bare W(110) versus amorphous Si3N4 with 4.3 NH2 and 4.3 NH per nm², initial uptake of MoOF4 after the inhibitor acetylacetone (enol) (100 Pa; a full layer wherever it stays), precursor at 10 Pa; transition-state theory on optB88-vdW//r2SCAN+rVV10 (no better than guessing on published processes) (remark: r2SCAN+rVV10 missed its lab check on sticking probabilities; first steps on ideal surfaces, not a film's selectivity; one patch of a glass that a learned potential made; the limits are for a further step that takes 1 s or no time; the slab has a lower form; this approach missed its lab check on selectivity; uptake on W(110) may be too high); lower limit of log10 of the uptake-rate ratio W(110)/Si₃N₄ at 250 °C 8.0; lower limit of log10 of the uptake-rate ratio W(110)/Si₃N₄ at 400 °C 2.9; lower limit of log10 of the uptake-rate ratio W(110)/Si₃N₄ at 550 °C -0.4; upper limit of log10 of the uptake rate on W(110) over that on Si₃N₄ at 250 °C 9.4; upper limit of log10 of the uptake rate on W(110) over that on Si₃N₄ at 400 °C 7.5; upper limit of log10 of the uptake rate on W(110) over that on Si₃N₄ at 550 °C 5.7